Simulation summary

compound, space group, case, method, total magnetic moment per atom [μ_B/atom]
tetragonal Sr2RuO2S2, "I4/mmm, tetragonal", "(110) biaxial strain, ε = -0.75%", PBEsol, 0.25
antiperovskite Co3SnC, Pm-3m, -, r²SCAN, 0.59
Fe3Pd, C2/m, -, PBEsol, 2.07
cubic Pb2ZrRuO6, "Fm-3m, cubic", -, PBEsol, 0.20